Within DFT-r2SCAN, Ga substituting for In (site 4 of 4) in In2BAs3 in No. 156 (1 in 16) is found to have an a of 4.014 angstrom, a c of 20.00 angstrom, a doped-site bond distance d_avg, averaged over the 4 nearest neighbours of 2.426 angstrom and a relative variation of the volume per atom of -1.085 %.
As substituting for Si (6-fold site) in Hf2Ni12Si7 in No. 147 (1 in 14) was studied in MS-B86bl (remark: doubtful: it includes the strain energy of another functional's geometry), where its substitution energy equals 0.31 eV.